r2SCAN gives interstitial Li in amorphous W₂N (initially placed in the largest voids and relaxed, averaged over sites) (remark: a learned potential made the glass) a q_Bader(Li) at the lowest-barrier saddle point of 0.84 e, a Bader atomic volume of Li at the saddle point of the lowest-barrier jump of 2.5 Å3, a magnetic moment of Li at the saddle point of the lowest-barrier hop of 0.0 Bohr magnetons and a distance from Li to its nearest atom at the easiest hop's saddle of 1.79 Å.
r²SCAN on HSE06 geometries predicts that the Mn_Ga defect in monoclinic Ga₂O₃ (charge +1, spin 3/2, on the Ga site with 6 O at a mean 2.00 Å, about Cs symmetry, nucleus: Ga with 4 O at 1.82 to 1.87 Å, 3.35 Å from the atom with the most spin, mean of 2 alike) has a ⁶⁹Ga quadrupolar coupling constant CQ of 16.9 MHz and a Voronoi spin population of the atom of 0.004 electrons.
r²SCAN-D4//ωB97X-D3(BJ) gives MoO₂F₂ + HCHO → Mo(HCOO)(OH)F₂ (addition, gas phase) (remark: not checked against measurements) a singlet TS enthalpy at 298 K with respect to the isolated reactants (step 2 of 2) of 151.2 kJ mol⁻¹.
ωB97M-V//ωB97X-D3(BJ) predicts that gaseous SeO2Cl2 (name: dichlorodioxoselenium) has an O 2p component of the MO emptied upon vertical ionization of 92 %, a Cl 3p component of the MO emptied upon vertical ionization of 7 % and an rms radius of the orbital vacated by ionization without geometry relaxation of 1.7 Å.
r²SCAN-D4/SMD//B3LYP-D4 predicts that HF₂⁻-mediated Si–N bond breaking in the Si(NHSiH₃)(NH₂)₂-NH₂ cluster model of silicon nitride in water (3 additional explicit H₂O, etchant at 1 mol L⁻¹, associative reaction path) (remark: this method missed its lab check; ωB97M-V's Si-N barriers are far below those from measured etch rates) has a ΔG‡(25 °C, largest rise from reactants or any earlier minimum) of 22.1 kJ mol⁻¹ and a log10(k_Eyring/s⁻¹) per bond at 25 °C with 1 mol/L etchant of 8.9.
r²SCAN+rVV10 predicts that the reaction Ru(C6H6)(chd) → C12H13Ru* + H* (by C-H scission, and then H2O leaves to the gas, taking the surface's OH with it; Ru(C6H6)(chd) = (benzene)(1,3-cyclohexadiene)ruthenium) on Cu₂O(100) surface bearing 5.6 bridging OH groups per nm², representing the native oxide of copper (lateral cell area: 1.43 nm²) has a Bader atomic charge of the Cu atom taking part in the reaction, at the transition state of 0.55 e, a Bader atomic charge of the O atom taking part in the reaction, at the transition state of -1.17 e, a Bader atomic charge of the C atom taking part in the reaction, at the transition state of -0.33 e and a Bader atomic charge of the H atom taking part in the reaction, at the transition state of 0.36 e.
r2SCAN predicts that an O atom (neighbours Ga at 1.89 Å (which has 4 O), Ga at 1.95 Å (3 O), Ga at 2.02 Å (5 O); 2.61 Å from the defect) at an O vacancy (charge +1; the missing O was bonded to 3 Ga; nearest metals Ga at 1.8 Å, Ga at 2.2 Å, Ga at 2.2 Å, Ga at 2.7 Å and Ga at 3.4 Å) in amorphous indium gallium oxide with an atomic In:Ga ratio of 1:5 (remark: not checked against measurements; a learned potential made the glass; this form is never the stable one in HSE06) has a ¹⁷O isotropic hyperfine coupling constant of -79.0 MHz, a principal ¹⁷O HFCC (smallest in magnitude) of -69.0 MHz, a ¹⁷O hyperfine principal value (intermediate in magnitude) of -70.0 MHz and a largest-magnitude principal component of the oxygen-17 hyperfine interaction of -99.0 MHz.
r²SCAN ΔSCF on r²SCAN+rVV10 geometries gives a C atom (in C2H5; bonded to 3 H and C) of reacted C2H4 (turned into C2H5 (with H from the slab, on Si)) on Si(111), with one H on each top Si atom (coverage 0.87 per nm²) (remark: other products may be lower) an EB(C 1s) (adsorbate-free surface E_vac = 0, calibrated to one experimental line) of 289.40 eV.